Computed values

DFT (r2SCAN) predicts that tetragonal CaAs2O6 [P4_2/mnm] has a computed E_gap of 0.50 eV.